Computed values

According to CHGNet 0.3.0 (machine-learned potential), NbInS4 (No. 65) has a mean atomic volume of 23.6 Å3/atom.